When cubic TlPb3Se4 in Pm-3m is calculated with r2SCAN, the magnetic moment is 0.00 μB per atom.

When orthorhombic NaZr2NbN4 in Cmmm is calculated with HSE06, the magnetic moment is 0.05 μB per atom.

We ran r2SCAN on tetragonal LaPd2Ga2 in P4/nmm and found that its magnetic moment is 0.00 μB per atom.

We ran HSE06 on orthorhombic Ca6SiN2Se in Imm2 and found that its magnetic moment is 0.00 μB per atom.

We ran r2SCAN+rVV10 on tetragonal NaLiBe2F6 in I-42d and found that its magnetic moment is 0.00 μB per atom.

When Tl2Mg3Te4 in Pm is calculated with r2SCAN+rVV10, the magnetic moment is 0.00 μB per atom.

When cubic Na3(SeO4)F in P-43m is calculated with r2SCAN, the magnetic moment is 0.00 μB per atom.

When BTeO3F in R3 is calculated with r2SCAN+rVV10, the magnetic moment is 0.00 μB per atom.

When cubic CsMnCrBr6 in F-43m is calculated with r2SCAN+U+rVV10, the magnetic moment is 0.89 μB per atom.

When cubic LiAuZn2 in Fm-3m is calculated with BEEF-vdW, the magnetic moment is 0.00 μB per atom.

When hexagonal BaIr2In6Ga3 in P6/mmm is calculated with r2SCAN, the magnetic moment is 0.00 μB per atom.

When triclinic gallia (Ga2O3) in P1 is calculated with r2SCAN, the magnetic moment is 0.00 μB per atom.

When orthorhombic RbNaTe in Pnma is calculated with HSE06+D3, the magnetic moment is 0.00 μB per atom.

We ran r2SCAN+D4 on triclinic silver tricyanomethanide (AgC4N3) in P-1 and found that its magnetic moment is 0.00 μB per atom.

We ran r2SCAN+rVV10 on tetragonal TlPbSeCl in P4/nmm and found that its magnetic moment is 0.00 μB per atom.

We ran r2SCAN+rVV10 on monoclinic Cd(NO3)Br in P21 and found that its magnetic moment is 0.00 μB per atom.

We ran r2SCAN on orthorhombic PbHgSeCl2 in Cmcm and found that its magnetic moment is 0.00 μB per atom.

When monoclinic Na2Ti5O11 in C2/m is calculated with r2SCAN, the magnetic moment is 0.00 μB per atom.

When K2SnAs2S6 in P-3 is calculated with r2SCAN, the magnetic moment is 0.00 μB per atom.

When LiPO3 in Ama2 is calculated with r2SCAN+rVV10, the magnetic moment is 0.00 μB per atom.

When tetragonal LiNi2Al4 in P4/mmm is calculated with r2SCAN, the magnetic moment is 0.00 μB per atom.

When hexagonal LaAlSi in P-6m2 is calculated with r2SCAN, the magnetic moment is 0.00 μB per atom.

When orthorhombic Cs2RbAlAs2 in Ibam is calculated with r2SCAN+rVV10, the magnetic moment is 0.00 μB per atom.

When orthorhombic Rb3PdC2F in Amm2 is calculated with r2SCAN+rVV10, the magnetic moment is 0.00 μB per atom.

When BiNbS2 in P-6m2 is calculated with rev-vdW-DF2, the magnetic moment is 0.00 μB per atom.

We ran PBE on tetragonal SrBiI in P4/nmm and found that its magnetic moment is 0.00 μB per atom.

When tetragonal RuCu2AlSi in P4/nmm is calculated with r2SCAN, the magnetic moment is 0.00 μB per atom.

When orthorhombic TiSCl in Pmmn is calculated with HSE06+D3, the magnetic moment is 0.00 μB per atom.

We ran r2SCAN on Pt2CuGa in P4/mmm and found that its magnetic moment is 0.00 μB per atom.

When tetragonal NaRh2Si2 in I4/mmm is calculated with r2SCAN, the magnetic moment is 0.00 μB per atom.

When Mg2Cu in Pnma is calculated with LDA, the magnetic moment is 0.00 μB per atom.

We ran r2SCAN+rVV10 on hexagonal NaMg3N in P63/mmc and found that its magnetic moment is 0.00 μB per atom.